Fe4CuZn4 in I4/mmm | r²SCAN | small-sphere absorption in water over the 400–700 nm range: 20 μm²/μm³ | small-sphere absorption in water over the 700–1350 nm range: 5.4 μm²/μm³
V-Cr-Ni compound V6CrNi in Cmmm, no. 65 | r²SCAN | small-sphere absorption in water over the 400–700 nm range: 11 μm²/μm³ | small-sphere absorption in water over the 700–1350 nm range: 3.4 μm²/μm³
CeRh3B2 (cerium rhodium boride) in P6/mmm, no. 191 | r²SCAN | small-sphere absorption in water over the 400–700 nm range: 14 μm²/μm³ | small-sphere absorption in water over the 700–1350 nm range: 4.3 μm²/μm³
Mg-Ir-Zn compound Mg2IrZn in Cmcm, no. 63 | r²SCAN | small-sphere absorption in water over the 400–700 nm range: 17 μm²/μm³ | small-sphere absorption in water over the 700–1350 nm range: 6.6 μm²/μm³
AgTe2 (silver telluride) in Pnnm, no. 58 | r²SCAN+rVV10 | small-sphere absorption in water over the 400–700 nm range: 20 μm²/μm³ | small-sphere absorption in water over the 700–1350 nm range: 14 μm²/μm³
Hf2Pd9In in P4/mmm | r²SCAN | small-sphere absorption in water over the 400–700 nm range: 8.8 μm²/μm³ | small-sphere absorption in water over the 700–1350 nm range: 2.6 μm²/μm³
Ag-Al-Sn compound Ag3AlSn in P21/m, no. 11 | r²SCAN | small-sphere absorption in water over the 400–700 nm range: 12 μm²/μm³ | small-sphere absorption in water over the 700–1350 nm range: 2.8 μm²/μm³
Cu-Pd-Sn compound Cu2PdSn in Pmmn, no. 59 | r²SCAN | small-sphere absorption in water over the 400–700 nm range: 24 μm²/μm³ | small-sphere absorption in water over the 700–1350 nm range: 3.0 μm²/μm³
La6RuGe2 (lanthanum ruthenium germanide) in P-62m, no. 189 | r²SCAN | small-sphere absorption in water over the 400–700 nm range: 13 μm²/μm³ | small-sphere absorption in water over the 700–1350 nm range: 5.7 μm²/μm³
La3MgN (lanthanum magnesium nitride) in Pmmm, no. 47 | r²SCAN+rVV10 | small-sphere absorption in water over the 400–700 nm range: 30 μm²/μm³ | small-sphere absorption in water over the 700–1350 nm range: 6.8 μm²/μm³
Mn-Pt-Zn compound MnPt2Zn in I4/mmm, no. 139 | r²SCAN | small-sphere absorption in water over the 400–700 nm range: 11 μm²/μm³ | small-sphere absorption in water over the 700–1350 nm range: 3.3 μm²/μm³
Y5Pd4In in P4/mmm | r²SCAN | small-sphere absorption in water over the 400–700 nm range: 26 μm²/μm³ | small-sphere absorption in water over the 700–1350 nm range: 8.0 μm²/μm³
La3Sn4 in Cmcm | r²SCAN | small-sphere absorption in water over the 400–700 nm range: 15 μm²/μm³ | small-sphere absorption in water over the 700–1350 nm range: 4.5 μm²/μm³
SrNiPdP2 (strontium nickel palladium phosphide) in I-4m2, no. 119 | r²SCAN | small-sphere absorption in water over the 400–700 nm range: 19 μm²/μm³ | small-sphere absorption in water over the 700–1350 nm range: 9.9 μm²/μm³
LaZrNi2As2 (lanthanum zirconium nickel arsenide) in P-3m1, no. 164 | r²SCAN | small-sphere absorption in water over the 400–700 nm range: 15 μm²/μm³ | small-sphere absorption in water over the 700–1350 nm range: 6.7 μm²/μm³
AgCuSn2S4 (silver copper tin sulfide) in Fmm2, no. 42 | r²SCAN | small-sphere absorption in water over the 400–700 nm range: 15 μm²/μm³ | small-sphere absorption in water over the 700–1350 nm range: 4.2 μm²/μm³